Task: estimate the HSE06 result for Cs12Ag5BiAuTa5Te22Se2 (space group C2, No. 5).
Answer: calculated band-gap energy 0.99 eV

Q: What does r2SCAN give for Ho2ReB6 (space group Pbam, No. 55)?
A: The volumetric mass density is 10.04 g/cc, the decomposition energy (negative if stable) is -33 meV atom⁻¹ and the N(EF) is 0.19 per eV per atom.

Task: estimate the r2SCAN result for a neutral Ta vacancy (VTa) in wolframite-type GaTaO4 (Ta-rich regime).
Answer: ΔEf 15.38 eV

Task: estimate the r²SCAN+rVV10 result for CsRbHf4Zr4N10 (space group Pmma, No. 51).
Answer: shear modulus 100 GPa and Young modulus 251 GPa

Task: estimate the HSE06 result for Li2Zn5TiS8 (space group P-4).
Answer: calculated band-gap energy 1.65 eV

Q: What does r2SCAN give for CsMn6Ir4As2 (space group I4/mmm, No. 139)?
A: The shear modulus is 56 GPa and the Young modulus is 134 GPa.

Q: What does r²SCANh give for NiHfW3O12 (space group R-3, No. 148)?
A: The calculated band-gap energy is 4.63 eV.

Q: What does r²SCAN+U give for Ca3Mg21Mn4O32 (space group Cmmm, No. 65)?
A: The volumetric mass density is 3.66 g/cc and the decomposition energy (negative if stable) is 45 meV atom⁻¹.

Q: What does r2SCAN give for HfRu8Si7 (space group Pm-3m, No. 221)?
A: The formation enthalpy is -0.67 eV per atom.

Task: estimate the HSE06 result for rock-salt ZnO.
Answer: formation enthalpy -1.41 eV per atom
In experiments on ZnO (wurtzite, P63mc), the formation enthalpy is -350.5 kJ/mol, or -1.816 eV/atom (298.15 K).

Task: estimate the r2SCAN result for Ni3Nb7O20 (space group P-1, No. 2).
Answer: shear modulus 77 GPa and Young modulus 202 GPa

Task: estimate the r²SCAN+rVV10 result for WMoO6 (space group P2_1/c, No. 14).
Answer: shear modulus 49 GPa and Young modulus 121 GPa